Simulation summary

Ru(Me-amd) adsorbed on Ru(10-11), Me-amd: N,N'-dimethylacetamidinate
functional: RPBE//rev-vdW-DF2
remark: the same calculation in rev-vdW-DF2 missed its lab check
energy of formation from Ru(s), CH4(g), NH3(g) and H2(g): 5.70 eV